Calculated properties

| compound | symmetry | system | method | remark | adsorption energy of CO in the RPA [eV] |
|---|---|---|---|---|---|
| chalcopyrite BeSiAs2 (110) | - | sites: 1 | the study of adsorption in the RPA (on RPBE's orbitals and r2SCAN's structures) | - | -0.50 |
| LaMgRu (100) | C2/m | sites: 2 | RPA, on RPBE's structures | - | -1.41 |
| Nb2GaC MAX phase | P63/mmc | (0001) surface, sites: 2 | RPA, on RPBE's structures | - | -2.20 |
| SrAu2Ge2 (112) | I4/mmm | - | RPA, on RPBE's structures | relaxed again to a volume 9% larger than its try's | -0.31 |
| Gd2RuCd (001) | P4/mmm | sites: 1 | RPA, on RPBE's structures | - | -2.07 |
| YRu2Si2 (001) | I4/mmm | - | RPA, on RPBE's structures | - | -0.44 |
| Cu2MgSnTe4 (001) | I-42m | sites: 1 | the study of adsorption in the RPA (on RPBE's orbitals and r2SCAN+rVV10's structures) | - | -0.30 |
| GaZr4N3 | P63/mmc | (0001) surface | RPA, on RPBE's structures | - | -2.38 |
| Hf2TiN3 (0001) | P6_3/mmc | sites: 2 | RPA, on RPBE's structures | - | -2.35 |
| Ru5In2Ga9 (001) | I4/mmm | sites: 2 | RPA, on RPBE's structures | - | -1.22 |
| D022 VAl3 (112) | - | - | RPA, on RPBE's structures | - | -1.52 |
| TiTc (001) | Pm-3m | sites: 2 | RPA, on RPBE's structures | - | -2.85 |